Calculated properties

MACE-MPA-0 (machine-learned potential) run on In3GaAs3Sb (Amm2, orthorhombic), Ga(In)[0] (next to 4 As), 32-atom cell, from the pure elements finished: formation energy = -0.01 eV
mBEEF run on In2SnGeTe4 (P2/m, monoclinic), Bi(Te) (next to 2 Ge, 3 In and 1 Sn), 6.25% Bi finished: density of states within about 0.4 eV of the Fermi level = 0.405 states/eV per atom
r2SCAN run on Ta2WMo2 (Fmm2, orthorhombic), V(Ta)[0] (next to 4 Mo and 4 Ta), 35-atom cell finished: density of states within about 0.4 eV of the Fermi level = 0.647 states/eV per atom
r2SCAN run on Zr3NbC2N2 (R-3m, rhombohedral), V(Zr)[0] (next to 3 C and 3 N), 32-atom cell, from the pure elements finished: formation energy = 4.63 eV